DFT results

Within LDA, Ge2BiSbTe5 (R3m, #160) ((0001)-plane biaxial strain: -1.6%) is found to have a volume per atom of 29.2 Å^3/atom. Within RPBE+D3, In3PAsSb (Imm2, #44) (+1.5% biaxial strain parallel to (100), zero out-of-plane strain) is found to have a calculated band gap of 0.00 eV. KTaO2S (P4/mmm, #123) (at 20 GPa) was studied in SevenNet-l3i5 (machine-learned potential), where its volume per atom equals 14.3 Å^3/atom. Within PET-MAD-S 1.6 (machine-learned potential), PbSi2N4 (Pm) is found to have a lowest zone-center optical phonon frequency (negative if imaginary) of 56.02 cm^-1. Within vdW-DF-cx, ordered GaTe0.25Se0.75 (P3m1, #156) (uniaxially strained by -1.2% along [11-20]) is found to have a volume per atom of 26.5 Å^3/atom. HfVTi2O8 (Cmmm, #65) (lattice fixed to that of HfNbTi2O8) was studied in TPSS (remark: doubtful), where its DOS within ~0.4 eV of EF equals 0.244 states/eV per atom and its spin polarisation in the vicinity of the Fermi level equals 96.82 %. HfNb2CN2 (I4mm, #107) (lattice fixed to that of TiNb2CN2) was studied in LDA, where its DOS within ~0.2 eV of EF equals 0.314 states/eV per atom. Within r2SCAN, Pb2FeNbO6 (Pmm2, #25) (spins antiparallel between neighbouring (001) planes) (remark: doubtful: it includes the strain energy of another functional's geometry) is found to have an energy relative to the ferromagnetically initialized state of -299.1 meV per Fe atom. A sheet of GaAlTe2 (+1.6% biaxial strain in its plane) was studied in MACE-MPA-0 (machine-learned potential), where its E_strained − E_unstrained equals 4.048 meV/atom and its average in-plane stress σ2D (+ tensile, − compressive) equals 1.059 N/m. ordered Ba0.5Ca0.5TiO3 (I-42m, #121) was studied in r2SCAN (remark: without LO-TO splitting), where its maximum zone-center phonon frequency (no LO-TO splitting) equals 794 cm^-1. Within r²SCAN+rVV10, Ag3In3SnSb (Pm, #6) ((010)-plane biaxial strain: -2.4%) is found to have a calculated band gap of 0.00 eV. When PbBi2Te4 (R-3m) is measured, the formation enthalpy is -168.5 kJ/mol, or -0.2495 eV/atom (298 K). Within PBE, PbBi2Te4 (I-4m2, #119) is found to have a formation energy from the elements of -0.16 eV atom⁻¹.